First-principles data

HSE06 hybrid DFT predicts that a vacancy of O in hexagonal La2O3 (P-3m1) (charge +1, spin 1/2, on the O site with 6 La at a mean 2.73 Å, about D3d symmetry, nucleus: La with 6 O at 2.30 to 2.72 Å, with the most spin, mean of 6 alike) (remark: the isotropic part lacks core polarization) has a principal ¹³⁹La hyperfine value (smallest in size) of 102 MHz, a principal ¹³⁹La hyperfine value (middle in size) of 103 MHz and a principal ¹³⁹La hyperfine value (largest in size) of 167 MHz.